Computed values

| Formula | Space group | Case | Method | Remark | Mean atomic volume [A^3/atom] |
|---|---|---|---|---|---|
| tetragonal Np-Ga compound NpGa3 | P4/mmm | uniaxially strained by +2.25% along [110] | PET-OMat-S (machine-learned potential) | not the ground state | 19.7 |
| cubic Mg-Ir-Ni-Ga compound MgIrNiGa | F-43m | - | r²SCAN-L | - | 13.6 |